Calculated properties

compound, symmetry, case, method, result
Sc2CF2, #166, start: HSE06, GW (G0W0@HSE06), computed energy gap 2.37 eV
Rb2CuCoBr6, I4/mmm, -, r²SCAN+rVV10, largest site-resolved magnetic moment 2.38 μB; magnetic polarization J 0.00 T
Ca2EuPbO, #123, -, r²SCAN+rVV10, shear modulus of elasticity 47.3 GPa; Young modulus 112 GPa
LuAgS2, #109, -, HSE06, computed minimum direct band gap 3.20 eV
EuPt3Cu2, P6/mmm, -, r²SCAN, ΔHf -0.62 eV/atom
RbAu2, Fd-3m, -, PBE, computed energy gap 0.00 eV
V2OsB2, P4/mbm, -, PBE, ΔHf -0.62 eV/atom
Nb2ReIr, #225, -, r²SCAN, bulk modulus B0 269 GPa